DFT results

formula & case & functional & remark & result \\
\hline
reaction RuO(dmbd)* → Ru(dmbd)* + O* on Ru(10-11) & dmbd: 2,3-dimethylbutadiene & harmonic transition-state theory on RPBE//rev-vdW-DF2 & the barrier may be far too high, as the path may not begin at the reactant's lowest pose & log10 k_fwd (s⁻¹) at 200 °C 13.0; log10 k_fwd (s⁻¹) at 300 °C 13.1; log10 k_fwd (s⁻¹) at 400 °C 13.1; 300 °C reverse rate constant per site at unit coverages, log10(k/s⁻¹) 10.2 \\
reaction H2O* + O* → 2 OH* on Mo(110) precovered with 10.7 O per nm² & A = 1.12 nm² & harmonic transition-state theory on RPBE//rev-vdW-DF2 & the layer rearranges into a lower form than its reference; the layer has a lower arrangement that the search missed & 200 °C forward rate constant per site at unit coverages, log10(k/s⁻¹) 8.2; 300 °C forward rate constant per site at unit coverages, log10(k/s⁻¹) 8.9; 400 °C forward rate constant per site at unit coverages, log10(k/s⁻¹) 9.4 \\
the reaction IrCl(CO)* → IrCl* + CO* on Ir(111) & - & harmonic transition-state theory on r2SCAN+rVV10//rev-vdW-DF2 & the same calculation in rev-vdW-DF2 missed its lab check on barriers & log10 k_fwd (s⁻¹) at 200 °C 8.5; log10 k_fwd (s⁻¹) at 300 °C 9.4; log10 k_fwd (s⁻¹) at 400 °C 10.0; 300 °C reverse rate constant per site at unit coverages, log10(k/s⁻¹) 6.3 \\
surface reaction CCHCHCHC(ads) → CHCHCHC(ads) + C(ads) on oxygen-covered Rh(111) (6.0 O atoms/nm²) & A = 1.01 nm² & harmonic transition-state theory on r2SCAN+rVV10//rev-vdW-DF2 & the same calculation in rev-vdW-DF2 missed its lab check on clean surfaces' barriers; the slab's lower magnetic state isn't used & log10 k_fwd (s⁻¹) at 200 °C -3.9; log10 k_fwd (s⁻¹) at 300 °C -1.1; log10 k_fwd (s⁻¹) at 400 °C 1.0; 300 °C reverse rate constant per site at unit coverages, log10(k/s⁻¹) 6.0 \\